DFT results

r2SCAN meta-GGA run on MgRu6As4 [P-6m2] finished: a-axis length = 7.215 Å, lattice parameter c = 3.661 Å
r2SCAN+D3(BJ)-ATM run on PdCu2Se4 [Imma], neutral Se vacancy (next to 2 Cu and 2 Pd), 28-atom cell, from the pure elements finished: formation energy = 1.10 eV
DFT (PBEsol) run on ordered chalcopyrite ZnSnP2, Ti atom occupying a Zn lattice site, 1-in-8 replacement (remark: doubtful: the moment doesn't fit the electron count, so bands are partly filled on this k-mesh) finished: net spin magnetisation per cell = 1.777 Bohr magnetons, maximum spin magnetic moment on a single atom = 0.964 Bohr magnetons
HSE06 hybrid DFT run on Ge11Si5 [R3m], Al substituting for Ge (site 8 of 11), 3.03% Al finished: calculated widest DOS gap near the Fermi level E_F = 0.858 eV, calculated energy gap between occupied and unoccupied states = 0.000 eV
HSE06+D3(BJ) run on Ta3MoS6Se2 [Imm2], neutral N interstitial, pure-element reservoirs, 24-atom supercell (remark: doubtful: it includes the strain energy of another functional's geometry) finished: formation energy = 1.27 eV
r2SCAN meta-GGA run on (110) ScCoPtGa surface [F-43m], t_film = 8.7 Å finished: electronic DOS in a window of about ±0.2 eV centered on the Fermi energy = 0.379 states/eV per atom, spin polarization near the Fermi level = 5.31 %, maximum spin magnetic moment on a single atom = 1.492 Bohr magnetons
r2SCAN meta-GGA run on MnCo3Al2 [P-3m1] finished: a-axis length = 4.009 Å, lattice parameter c = 9.839 Å
r2SCAN meta-GGA run on MgZrAl [P-62m], (10-10) surface, 13.6 Å film finished: specific surface energy = 1.60 J/m^2
vdW-DF3-opt2 run on PtSbSe [P213], Bi atom occupying a Sb lattice site, 1-in-16 replacement finished: electronic DOS in a window of about ±0.4 eV centered on the Fermi energy = 0.411 states/eV per atom
SG4 run on Ta4NbW11 [P-4m2] finished: electronic DOS in a window of about ±0.4 eV centered on the Fermi energy = 0.466 states/eV per atom
HSE06 hybrid DFT run on Cr3CoTe4Br4 [P1] finished: calculated bandgap = 0.34 eV
r2SCAN meta-GGA run on TiMo6Co [C2/m], neutral vacancy on the Mo sublattice (next to 3 Co, 10 Mo and 1 Ti), 24-atom host supercell finished: spin polarization near the Fermi level = 7.49 %, net spin magnetisation per cell = 5.513 Bohr magnetons, maximum spin magnetic moment on a single atom = 1.780 Bohr magnetons
r2SCAN meta-GGA run on (10-10) Nb2Co3Sn surface [P63/mmc], t_film = 8.6 Å finished: specific surface energy = 2.63 J/m^2
MACE-MPA-0 (machine-learned potential) run on Cu2HgSiS3Te [Cm], Ga substituting for Si, 1 in 4 finished: ΔE_sub = -0.23 eV
WC run on PtAg3 [R-3m], (11-20) surface, 7.0 Å film (remark: doubtful: it includes the strain energy of another functional's geometry) finished: specific surface energy = 1.63 J/m^2
r2SCAN+rVV10 run on Fe2ZrO5 [Cmcm], neutral vacancy on the Fe sublattice, 48-atom host supercell finished: net spin magnetisation per cell = 2 Bohr magnetons, maximum spin magnetic moment on a single atom = 4.005 Bohr magnetons
DFT-LDA run on Ti2Pt2Cu2InAl [P-4m2], neutral Ti-on-Al antisite, 32-atom cell, from the pure elements (remark: doubtful: it includes the strain energy of another functional's geometry) finished: formation energy = 0.91 eV
HSE06 hybrid DFT run on LuNiAl2 [Cmcm] (remark: doubtful: it includes the strain energy of another functional's geometry) finished: formation energy from the elements = -0.71 eV/atom
vdW-DF2 run on α-HgS, Ir atom occupying a Hg lattice site, 1-in-12 replacement finished: net spin magnetisation per cell = 1 Bohr magnetons, maximum spin magnetic moment on a single atom = 0.480 Bohr magnetons
DFT (PBEsol) run on Ti2HgBr4 [C2/m], neutral vacancy on the Br sublattice (site 2 of 2), 28-atom host supercell finished: net spin magnetisation per cell = 1 Bohr magnetons, maximum spin magnetic moment on a single atom = 0.213 Bohr magnetons
r2SCAN meta-GGA run on VIr6Rh [P4/mmm], Ta atom occupying a vanadium lattice site, 1-in-4 replacement finished: electronic DOS in a window of about ±0.4 eV centered on the Fermi energy = 0.884 states/eV per atom
r2SCAN meta-GGA run on (10-10) Fe2Ge surface [P-62m], t_film = 5.7 Å finished: specific surface energy = 1.60 J/m^2
r2SCAN meta-GGA run on Ni6In2C [Fm-3m] finished: cell volume per atom = 11.8 Å3/atom
GAM run on Ir [C2/m], neutral N interstitial, pure-element reservoirs, 27-atom supercell (remark: doubtful: it includes the strain energy of another functional's geometry) finished: formation energy = 4.49 eV
PBEsol+D3(BJ) run on Cd4ZnS5 [I-4] finished: calculated widest DOS gap near the Fermi level E_F = 1.213 eV, calculated energy gap between occupied and unoccupied states = 1.213 eV
r2SCAN+SOC run on (110) NbIr4Al5 surface [P4/mmm], t_film = 8.4 Å finished: work function Φ = 4.83 eV
HSE06 hybrid DFT run on TiWO4 [C2/m] finished: calculated bandgap = 0.00 eV
EAM (force field) run on ZrAuCuNi3 [R3m] finished: compression modulus = 161 GPa
r2SCAN meta-GGA run on Cu2SnTe3 [Cm], Mg atom occupying a Sn lattice site, 1-in-5 replacement finished: ΔE_sub = -1.37 eV
DFT (PBEsol) run on (010) MgAg2SiSSe3 surface [Cm], t_film = 8.1 Å finished: electron affinity (EA) = 4.17 eV
HSE06 hybrid DFT run on MgMnF4 [C2/c], (001) surface, 5.5 Å film finished: calculated bandgap = 5.12 eV
DFT (PBEsol) run on EuIn4, (110) film, ≈9 Å thick, In → Mg substitution at the outermost In sites finished: nearest-neighbor distance averaged over all atoms = 2.971 Å, vertical distance between the top and bottom atoms = 7.480 Å, nearest-neighbor distance between a substituted site and the rest of the film = 2.893 Å